Li-Ca-Zn compound Li3Ca4Zn5 [P-6m2, hexagonal]; GGA-PBE; E_f: -0.19 eV per atom
Cs2MnP2 [Ibam]; GGA-PBE; E_f: -0.39 eV per atom
cubic perovskite MgCsH3; r²SCAN; E_f: -0.28 eV per atom
RbMn2Cd2P3 [R3m]; r2SCAN+rVV10; E_f: -0.41 eV per atom
LiAs2O3Cl [Cm, monoclinic]; r2SCAN+rVV10; E_f: -1.52 eV per atom
Mn2O5S [C2/m, monoclinic]; r2SCAN+U; E_f: -1.86 eV per atom
tungsten chromium phosphide W5CrP2 [P-4m2, tetragonal]; r²SCAN; E_f: 0.19 eV per atom
BiSe [I-4]; r2SCAN+rVV10; E_f: -0.15 eV per atom [measured: BiSe (P-3m1): formation enthalpy -46.1 kJ/mol, or -0.2389 eV/atom (298.15 K)]
thallium silver oxide TlAg2O3 [C2/m, monoclinic]; r²SCAN; E_f: -0.38 eV per atom
MgTiF6 [R-3]; r²SCAN; E_f: -3.77 eV per atom
Cs2KNiF6 [Fm-3m]; r2SCAN+U; E_f: -2.66 eV per atom
Fe-Co-Al compound Fe3Co4Al [I41/amd, tetragonal]; r²SCAN; E_f: -0.31 eV per atom